Crystal	Space group	Theory	Enthalpy of formation [eV per atom]
rubidium potassium manganese oxide Rb$_{2}$K$_{2}$Mn$_{3}$O$_{6}$	No. 12	PBE+U	-1.79